Computed values

| formula | space group | case | method | remark | result | expt. |
|---|---|---|---|---|---|---|
| gaseous W(CO)(NO)⁻ | - | singlet, anion of: carbonyl(nitrosyl)tungsten | ωB97M-V//ωB97X-D3(BJ) | spin-contaminated | electronic energy of the triplet relative to the singlet 0.45 eV | - |
| boron-doped wurtzite AlN (8.33% of cation sites) | - | stress-free, one quasi-random Al44B4N48 cell, single domain | r²SCAN | the same calculation in r2SCAN+rVV10 missed its lab check | piezoelectric constant d33 4.4 pm/V; piezoelectric constant d31 -1.8 pm/V; piezoelectric constant d15 -1.7 pm/V; piezoelectric constant d33,f of a clamped film (along c) 3.38 pm/V | - |
| free-standing α-Ga₂O₃(101̄0) slab (corundum, R3̄c) with 7 cation layers | - | indexed on a 5.0 × 5.0 × 13.4 Å cell, bare | r2SCAN+rVV10 | not checked against measurements | surface energy (mean of both faces) 2.02 J/m²; energy relative to the bulk β (C2/m) phase 602.6 meV per cation; energy of the crystal that it was cut from relative to the bulk β (C2/m) phase -1.3 meV per cation; magnitude of the difference between its faces' vacuum levels 0.00 eV | - |
| Ta substituting for Al at the 180° domain wall on (213̄0) in wurtzite AlN | - | an IDB* with a kink every 2½ cells, whose step moves those kinks, charge +2, one defect per 82 Å² of wall | HSE06 on r2SCAN+rVV10 geometries | not checked against measurements; uncorrected for its images' field, which can attract the wall | barrier for the wall to step through the defect (easier direction) 0.650 eV; barrier for the wall to step through the defect (harder direction) 0.652 eV; highest overall climb for the wall to pass the defect (easier direction) 1.116 eV; highest overall climb for the wall to pass the defect (harder direction) 1.166 eV | - |
| unimolecular gas-phase decomposition of Ga(SiH₃) to Ga + SiH₃ | - | - | CCSD(T)//ωB97X-D3(BJ) | not checked against measurements | bond dissociation energy at 0 K 2.24 eV | - |
| ionizing electron–IrCl(NH₂) collision in the gas phase that yields the IrCl cation, a neutral NH₂ fragment and 2 free electrons | - | - | ωB97M-V//ωB97X-D3(BJ) | not checked against measurements; a ground state's spin is unsure | thermochemical threshold energy at 0 K 12.39 eV | - |
| gaseous HfCp2(NH2)⁺ | - | singlet, cation of: amidobis(cyclopentadienyl)hafnium | ωB97X-D3(BJ) | - | shortest Hf-C distance (center to ligand) 2.458 Å; longest Hf-C distance (center to ligand) 2.480 Å; Hf-N distance 2.017 Å; Cp-Hf-Cp angle 139 degrees; Cp-Hf-N angle 110 degrees | - |
| Cu3Au-type Pd₃Pb | - | - | r²SCAN | - | lattice constant a 4.072 Å | a = 4.035 Å (L1_2) |
| gas-phase reaction Re(CF3)(CO)5 → Re(CF3)(CO)4 + CO | - | - | a collision-limit estimate on CCSD(T)//PBE0-D3(BJ) | not checked against measurements | log10 of an upper bound on the high-pressure rate constant in s⁻¹ (200 °C) -1.0; log10 of an upper bound on the high-pressure rate constant in s⁻¹ (300 °C) 2.3; log10 of an upper bound on the high-pressure rate constant in s⁻¹ (400 °C) 4.5 | - |
| amorphous ternary oxide containing indium and zinc in a mole ratio of 2 to 1 | - | O atom (bonded to 2 In and 2 Zn; 3.97 Å from the defect) at interstitial H (charge -1; as H on metal; nearest metals Zn at 1.6 Å, In at 2.1 Å, In at 3.1 Å, In at 3.6 Å and Zn at 3.6 Å) | r²SCAN | such values missed their lab check; a learned potential made the glass; usually not the lowest form at this charge | quadrupole coupling C_Q of ¹⁷O 2.74 MHz; field-gradient asymmetry η 0.53 | - |
| cyclo[CCHCHCHCH] adsorbed on Si-terminated ZrSi2(021) (axes c < a < b) | - | - | optB88-vdW//rev-vdW-DF2 | the same calculation in rev-vdW-DF2 missed its lab check | formation energy (against CH4(g) and H2(g)) 5.01 eV | - |
| amorphous SiO2 with 4.1 OH per nm² | - | reaction O-H* + Ru(tmm)(CO)3 → O-Ru(CO)3(tmm·H)* (Ru(tmm)(CO)3 = tricarbonyl(trimethylenemethane)ruthenium) at a full inhibitor layer of (3-aminopropyl)triethoxysilane (bound by APTES + H* → SiC7H18NO2* + C2H6O; 1.4 per nm²), 1.45 nm² cell, gas at 10 Pa | transition-state theory on rev-vdW-DF2//r2SCAN+rVV10 | not checked against measurements; an unconfirmed saddle; one patch of a glass that a learned potential made; the slab has a lower form; with estimated vibrations | log10 of the rate constant of the reaction from the adsorbed state in s⁻¹ (250 °C) -6.6 | - |
| Nb₇B₆C₃ | Cmmm, No. 65 | r2SCAN structure, axes a < c < b | HSE06 + Boltzmann transport with a constant mean free path | the same calculation in r2SCAN missed its lab check; so anisotropic that a polycrystal's value can lie far from the mean | apparent carrier density from the size of the mean Hall coefficient at 295 K 0.922 ×10²² cm⁻³; Hall mobility at 295 K per nm of mean free path 2.63 cm²/(V s) | - |
| gas-phase reaction In(OiPr)3 + NH3 → In(NH2)(OiPr)2 + iPrOH | - | - | ωB97M-V//PBE0-D3(BJ) | not checked against measurements | reaction enthalpy at 298 K 25.3 kJ/mol; Gibbs energy of reaction at 298 K and 1 bar 9 kJ/mol; Gibbs energy of reaction at 500 K and 1 bar -5 kJ/mol; Gibbs energy of reaction at 700 K and 1 bar -20 kJ/mol | - |
| initially clean (0001) facet of α-phase Al₂O₃ with HCl adsorbed to a surface density of 10.2 × 10¹⁴ molecules/cm² | - | removal of one surface atom as AlCl3(g), 1.37 nm² cell | RPBE//r2SCAN+rVV10 | not checked against measurements; a rebuilt layer, which a real surface needn't reach; an upper bound | removal energy (at the easiest site found, with any ligands taken from the surface) 0.13 eV | - |
| gaseous P(CF3)Cl2 | - | - | PBE0-D3(BJ) | - | dipole moment 0.89 D; HOMO energy -8.29 eV; theoretical HOMO-LUMO gap 6.58 eV; zero-point energy 48.0 kJ/mol; standard entropy at 298 K 369 J/(mol K); harmonic wavenumber of the strongest infrared band 1162 cm-1 | - |